DFT results

MgScAu₂ [P4/mmm, #123] was studied in PET-MAD-S 1.6 (machine-learned potential), where its shear modulus (Hill average) equals 31.99 GPa, its Young's modulus (Hill average) equals 84.83 GPa, its energy relative to the Fm-3m structure equals 24.03 meV/atom, its Poisson's ratio (Hill average) equals 0.326, its longitudinal speed of sound in a polycrystal equals 3.476 km/s and its transverse speed of sound in a polycrystal equals 1.767 km/s.
Within SevenNet-l3i5 (machine-learned potential), HfAu2In [P4/mmm] (remark: doubtful: it relaxed to a cell whose proportions differ from the given one's by over 8%) is found to have a shear modulus (Hill average) of 9.01 GPa, a Young's modulus (Hill average) of 26.26 GPa, an elastic constant C11 of 101.5 GPa, an elastic constant C12 of 91.61 GPa, an elastic constant C13 of 100.2 GPa and an elastic constant C33 of 151.6 GPa.
Within PET-MAD-S 1.6 (machine-learned potential), Mg2Hg2TeSe3 [Fmm2] is found to have a shear modulus (Hill average) of 13.95 GPa, a Young's modulus (Hill average) of 37.86 GPa, a highest zone-centre vibration of the computed cell of 275.4 cm⁻¹, an energy of mixing from MgHgTe2 and MgHgSe2 in the P-4m2 structure of 8.554 meV/atom, a Poisson's ratio (Hill average) of 0.356 and a longitudinal speed of sound in a polycrystal of 3.308 km/s.
Sc7InN8 [Cmmm] was studied in PET-OMat-S (machine-learned potential), where its shear modulus (Hill average) equals 136.8 GPa, its Young's modulus (Hill average) equals 330.6 GPa, its Poisson's ratio (Hill average) equals 0.208, its longitudinal speed of sound in a polycrystal equals 8.796 km/s, its transverse speed of sound in a polycrystal equals 5.339 km/s and its elastic Debye temperature equals 773.5 K.
Within PET-OMat-S (machine-learned potential), Na₆S₂Se [I4/mmm, #139] is found to have a shear modulus (Hill average) of 14.57 GPa, a Young's modulus (Hill average) of 36.35 GPa, an elastic constant C11 of 43.03 GPa, an elastic constant C12 of 14.43 GPa, an elastic constant C13 of 13.83 GPa and an elastic constant C33 of 46.16 GPa.
Within PET-OMAD-S (machine-learned potential), CaMgPd₂Al₂ [P3̄m1, #164] is found to have a shear modulus (Hill average) of 33.36 GPa, a Young's modulus (Hill average) of 86.03 GPa, an elastic constant C11 of 151.1 GPa, an elastic constant C12 of 60.83 GPa, an elastic constant C13 of 41.94 GPa and an elastic constant C33 of 72.13 GPa.
Within PET-MAD-S 1.6 (machine-learned potential), Cs₂AuBr [Cmcm, #63] is found to have a shear modulus (Hill average) of 4.95 GPa, a Young's modulus (Hill average) of 12.86 GPa, a Poisson's ratio (Hill average) of 0.299, a longitudinal speed of sound in a polycrystal of 1.849 km/s, a transverse speed of sound in a polycrystal of 0.989 km/s and an elastic Debye temperature of 92.77 K.
Within r2SCAN, GeSSe [I212121] is found to have a shear modulus (Hill average) of 14.90 GPa, a Young's modulus (Hill average) of 36.53 GPa, a Poisson's ratio (Hill average) of 0.226, a longitudinal speed of sound in a polycrystal of 3.290 km/s and a transverse speed of sound in a polycrystal of 1.958 km/s.
Ti₂CSi [Imm2, #44] was studied in PET-MAD-S 1.6 (machine-learned potential), where its shear modulus (Hill average) equals 109.8 GPa, its Young's modulus (Hill average) equals 274.2 GPa, its Poisson's ratio (Hill average) equals 0.248, its longitudinal speed of sound in a polycrystal equals 8.418 km/s, its transverse speed of sound in a polycrystal equals 4.872 km/s and its elastic Debye temperature equals 699.6 K.
Within SG4, NaCuS [P6̄m2, #187] is found to have a shear modulus (Hill average) of 26.16 GPa, a Young's modulus (Hill average) of 67.23 GPa, an elastic constant C11 of 149.0 GPa, an elastic constant C12 of 72.40 GPa and an elastic constant C13 of 14.20 GPa.
Within MACE-MPA-0+D3(BJ) (machine-learned potential), SrCa₂S₃ [P3̄m1, #164] is found to have a shear modulus (Hill average) of 39.11 GPa, a Young's modulus (Hill average) of 96.01 GPa, an elastic constant C11 of 107.5 GPa, an elastic constant C12 of 30.00 GPa, an elastic constant C13 of 38.51 GPa and an elastic constant C33 of 99.37 GPa.
Within PET-MAD-S 1.6 (machine-learned potential), NaBiTe₂ [R3m, #160] is found to have a shear modulus (Hill average) of 11.07 GPa, a Young's modulus (Hill average) of 29.32 GPa, an elastic constant C11 of 48.72 GPa, an elastic constant C12 of 16.88 GPa, an elastic constant C13 of 16.34 GPa and an elastic constant C33 of 54.17 GPa.